First-principles data

We ran r2SCAN+rVV10 on a neutral S-on-Se antisite (site 5 of 5) in monoclinic ordered Sn0.5Ge0.5S0.125Se0.875 (space group Pm, #6) (supercell of 32 atoms) and found that its mean radial displacement of the defect's first coordination shell (positive outward) is -0.089 angstrom and its maximum atomic displacement in the host lattice is 0.098 angstrom.
When a neutral S vacancy (site 2 of 8) in WTiMo2S8 (space group P3m1) (36-atom cell) is calculated with r2SCAN+D3(BJ), the mean radial displacement of the defect's first coordination shell (positive outward) is 0.003 angstrom and the maximum atomic displacement in the host lattice is 0.100 angstrom.
When a neutral Sn-on-S antisite (next to 2 Sn and 1 V) in rhombohedral VSn3S8 (space group R-3m, #166) (supercell of 24 atoms) is calculated with r²SCAN, the mean radial displacement of the defect's first coordination shell (positive outward) is 0.177 angstrom and the maximum atomic displacement in the host lattice is 0.551 angstrom.
We ran r²SCAN on a neutral S-on-Te antisite (site 1 of 2) in monoclinic ordered CdS0.5Te0.5 (space group Cm, #8) (supercell of 32 atoms) and found that its mean radial displacement of the defect's first coordination shell (positive outward) is -0.199 angstrom and its maximum atomic displacement in the host lattice is 0.267 angstrom.
We ran HSE on a neutral Ga vacancy (site 2 of 2) in InGaN2 (space group Amm2) (32-atom cell) and found that its mean radial displacement of the defect's first coordination shell (positive outward) is 0.275 angstrom and its maximum atomic displacement in the host lattice is 0.321 angstrom.
When a neutral vacant Se site (next to 3 V) in monoclinic MnVSe3 (space group Pm, #6) (supercell of 30 atoms) is calculated with r2SCAN+rVV10, the mean radial displacement of the defect's first coordination shell (positive outward) is 0.332 angstrom and the maximum atomic displacement in the host lattice is 0.379 angstrom.
We ran r²SCAN on a neutral vacant Al site (14-fold site) in tetragonal ScMn4Al8 (space group I4/mmm, #139) (supercell of 26 atoms) and found that its mean radial displacement of the defect's first coordination shell (positive outward) is -0.014 angstrom and its maximum atomic displacement in the host lattice is 0.109 angstrom.
We ran r²SCAN on a neutral vacant Al site in triclinic Co3AlSi5 (space group P-1, #2) (supercell of 36 atoms) (remark: doubtful: the result may have an error that comes from the set-up or the analysis) and found that its mean radial displacement of the defect's first coordination shell (positive outward) is -0.063 angstrom.
We ran r²SCAN on a neutral vacant Se site (site 1 of 5) in monoclinic MgZn5SSe5 (space group Cm, #8) (supercell of 36 atoms) and found that its mean radial displacement of the defect's first coordination shell (positive outward) is -0.374 angstrom and its maximum atomic displacement in the host lattice is 0.643 angstrom.
When a neutral Ir-on-Rh antisite (next to 2 Ir and 10 Rh) in IrRh8 (space group I4/mmm) (27-atom cell) is calculated with r²SCAN, the mean radial displacement of the defect's first coordination shell (positive outward) is -0.006 angstrom and the maximum atomic displacement in the host lattice is 0.010 angstrom.
When a neutral vacant vanadium site in tetragonal V2W (space group I4/mmm, #139) (supercell of 27 atoms) is calculated with r²SCAN, the mean radial displacement of the defect's first coordination shell (positive outward) is -0.083 angstrom and the maximum atomic displacement in the host lattice is 0.086 angstrom.
When a neutral vacant As site (site 3 of 4) in monoclinic ordered In0.25Ga0.75As (space group Pm, #6) (supercell of 32 atoms) is calculated with r²SCAN, the mean radial displacement of the defect's first coordination shell (positive outward) is -0.188 angstrom and the maximum atomic displacement in the host lattice is 0.936 angstrom.